{"compound": "B1 LuS", "method": "PBE", "mass density [g/cm³]": 8.81, "cohesive energy [eV atom⁻¹]": 5.43, "density of states at the Fermi energy [per eV per atom]": 0.43}
{"compound": "orthorhombic GaO₈Ti₂V", "space_group": "Cmcm, #63", "method": "r2SCAN+rVV10", "mass density [g/cm³]": 4.66, "E_compound − E_competing phases [meV per atom]": 30, "cohesive energy [eV atom⁻¹]": 6.23}
{"compound": "cubic CaPtSr", "space_group": "F4̄3m, #216", "method": "PBE", "mass density [g/cm³]": 5.73, "E_compound − E_competing phases [meV per atom]": 50, "cohesive energy [eV atom⁻¹]": 3.71, "density of states at the Fermi energy [per eV per atom]": 0.21}
{"compound": "Na2ThF6", "space_group": "P321", "method": "r2SCAN", "mass density [g/cm³]": 5.56, "E_compound − E_competing phases [meV per atom]": -33, "cohesive energy [eV atom⁻¹]": 5.31}
{"compound": "Sr3BN3", "space_group": "P4/mmm", "method": "r2SCAN", "mass density [g/cm³]": 4.27, "E_compound − E_competing phases [meV per atom]": -38, "cohesive energy [eV atom⁻¹]": 4.82}
{"compound": "tetragonal Ir₂RbSi₂", "space_group": "I4/mmm, #139", "method": "r2SCAN", "mass density [g/cm³]": 8.02, "cohesive energy [eV atom⁻¹]": 5.37, "density of states at the Fermi energy [per eV per atom]": 0.363}
{"compound": "α-N₂SZr₂", "method": "r2SCAN", "mass density [g/cm³]": 5.52, "E_compound − E_competing phases [meV per atom]": 11, "cohesive energy [eV atom⁻¹]": 6.75}
{"compound": "orthorhombic O₃W", "space_group": "Pnma, #62", "method": "r2SCAN+rVV10", "mass density [g/cm³]": 7.86, "E_compound − E_competing phases [meV per atom]": 72, "cohesive energy [eV atom⁻¹]": 6.50, "experiment": "O3W (P21/c): density = 7.29 g/cm³ (298 K), cohesive energy = 2439.8 kJ/mol (standard enthalpy of atomisation at 298 K)"}
{"compound": "Cu2SiSe3", "space_group": "Cc", "method": "r2SCAN", "mass density [g/cm³]": 5.25, "E_compound − E_competing phases [meV per atom]": 19, "cohesive energy [eV atom⁻¹]": 3.69, "experiment": "density = 5.15 g/cm³ (β, monoclinic)"}
{"compound": "YPt", "space_group": "Cmcm", "method": "r2SCAN", "mass density [g/cm³]": 10.65, "E_compound − E_competing phases [meV per atom]": 10, "cohesive energy [eV atom⁻¹]": 6.24, "density of states at the Fermi energy [per eV per atom]": 0.68}
{"compound": "Heusler Co2ZrSn", "space_group": "Fm-3m", "method": "r2SCAN", "mass density [g/cm³]": 8.87, "E_compound − E_competing phases [meV per atom]": -40, "cohesive energy [eV atom⁻¹]": 5.00, "density of states at the Fermi energy [per eV per atom]": 0.19, "experiment": "density = 8.99 g/cm³ (AlCu2Mn type, X-ray density)"}
{"compound": "orthorhombic Al₄Th₃", "space_group": "Immm, #71", "method": "r2SCAN", "mass density [g/cm³]": 7.44, "cohesive energy [eV atom⁻¹]": 5.01, "density of states at the Fermi energy [per eV per atom]": 0.491}
{"compound": "tetragonal O₁₀P₂TaV", "space_group": "P4/n, #85", "method": "r2SCAN", "mass density [g/cm³]": 4.67, "E_compound − E_competing phases [meV per atom]": 37, "cohesive energy [eV atom⁻¹]": 6.00}
{"compound": "hexagonal NbRh₁₁", "space_group": "P6̄2m, #189", "method": "PBE", "mass density [g/cm³]": 11.82, "cohesive energy [eV atom⁻¹]": 5.97, "density of states at the Fermi energy [per eV per atom]": 1.42}
{"compound": "orthorhombic OsB2", "space_group": "Pmmn", "method": "r2SCAN+rVV10", "mass density [g/cm³]": 12.88, "E_compound − E_competing phases [meV per atom]": -2, "cohesive energy [eV atom⁻¹]": 7.29, "density of states at the Fermi energy [per eV per atom]": 0.18, "experiment": "density = 12.83 g/cm³ (orthorhombic, theoretical density from lattice)"}
{"compound": "CuNb3PS4", "space_group": "Pmm2", "method": "r2SCAN", "mass density [g/cm³]": 5.19, "cohesive energy [eV atom⁻¹]": 5.33, "density of states at the Fermi energy [per eV per atom]": 0.362}
{"compound": "trigonal F₂Mn", "space_group": "P3̄m1, #164", "method": "r2SCAN+rVV10", "mass density [g/cm³]": 4.01, "E_compound − E_competing phases [meV per atom]": 111, "cohesive energy [eV atom⁻¹]": 4.54, "experiment": "F2Mn (P42/mnm): density = 3.98 g/cm³ (given as specific gravity), cohesive energy = 4.44 eV per atom (heats of formation)"}
{"compound": "hexagonal AlDyNi", "space_group": "P6̄2m, #189", "method": "r2SCAN", "mass density [g/cm³]": 7.72, "E_compound − E_competing phases [meV per atom]": 7, "density of states at the Fermi energy [per eV per atom]": 0.77}
{"compound": "orthorhombic GeSiZr", "space_group": "Cmcm, #63", "method": "r2SCAN", "mass density [g/cm³]": 6.06, "E_compound − E_competing phases [meV per atom]": 6, "cohesive energy [eV atom⁻¹]": 5.39, "density of states at the Fermi energy [per eV per atom]": 0.20}
{"compound": "BaIrSi", "space_group": "P4/nmm", "method": "PBE", "mass density [g/cm³]": 6.97, "E_compound − E_competing phases [meV per atom]": -27, "cohesive energy [eV atom⁻¹]": 5.33, "density of states at the Fermi energy [per eV per atom]": 0.74}
{"compound": "tetragonal AlB₂Mo₂", "space_group": "P4/mbm, #127", "method": "PBEsol", "mass density [g/cm³]": 7.46, "density of states at the Fermi energy [per eV per atom]": 0.46}
{"compound": "tetragonal CuGa₃Sm", "space_group": "I4mm, #107", "method": "r2SCAN", "mass density [g/cm³]": 7.80, "E_compound − E_competing phases [meV per atom]": -32, "density of states at the Fermi energy [per eV per atom]": 0.28}
{"compound": "cubic AuSbY", "space_group": "F4̄3m, #216", "method": "r2SCAN", "mass density [g/cm³]": 8.71, "E_compound − E_competing phases [meV per atom]": 190, "cohesive energy [eV atom⁻¹]": 4.17, "density of states at the Fermi energy [per eV per atom]": 0.69}
{"compound": "Ba2AlSbO6", "space_group": "R-3m", "method": "r2SCAN", "mass density [g/cm³]": 6.43, "E_compound − E_competing phases [meV per atom]": 6, "cohesive energy [eV atom⁻¹]": 5.44}
{"compound": "tetragonal Ni₂SbTb₅", "space_group": "I4/mcm, #140", "method": "r2SCAN", "mass density [g/cm³]": 8.83, "E_compound − E_competing phases [meV per atom]": 13, "density of states at the Fermi energy [per eV per atom]": 0.77}
{"compound": "orthorhombic NpSb₂", "space_group": "Cmce, #64", "method": "r2SCAN", "mass density [g/cm³]": 9.23, "E_compound − E_competing phases [meV per atom]": -68, "cohesive energy [eV atom⁻¹]": 3.89, "density of states at the Fermi energy [per eV per atom]": 0.26}
{"compound": "hexagonal Ge₂N₃Ti₄", "space_group": "P6₃/mmc, #194", "method": "r2SCAN", "mass density [g/cm³]": 5.86, "cohesive energy [eV atom⁻¹]": 5.93, "density of states at the Fermi energy [per eV per atom]": 0.446}
{"compound": "orthorhombic Ca₅S₈Y₂", "space_group": "Immm, #71", "method": "r2SCAN", "mass density [g/cm³]": 2.90, "E_compound − E_competing phases [meV per atom]": 14, "cohesive energy [eV atom⁻¹]": 5.25}
{"compound": "orthorhombic LaSn₂", "space_group": "Imma, #74", "system": "without spin polarization", "method": "r2SCAN+rVV10", "mass density [g/cm³]": 7.14, "cohesive energy [eV atom⁻¹]": 4.37, "density of states at the Fermi energy [per eV per atom]": 0.47}
{"compound": "rhombohedral Fe₃OsSi₂Ti₂", "space_group": "R3m, #160", "method": "r2SCAN", "mass density [g/cm³]": 8.88, "E_compound − E_competing phases [meV per atom]": 34, "cohesive energy [eV atom⁻¹]": 5.65}
{"compound": "tetragonal Al₈Cu₄Zr", "space_group": "I4/mmm, #139", "method": "r2SCAN", "mass density [g/cm³]": 4.96, "E_compound − E_competing phases [meV per atom]": 34, "cohesive energy [eV atom⁻¹]": 4.14, "density of states at the Fermi energy [per eV per atom]": 0.27}
{"compound": "tetragonal GePRu₂Th", "space_group": "I4mm, #107", "method": "r2SCAN", "mass density [g/cm³]": 10.29, "E_compound − E_competing phases [meV per atom]": -10, "cohesive energy [eV atom⁻¹]": 6.10, "density of states at the Fermi energy [per eV per atom]": 0.36}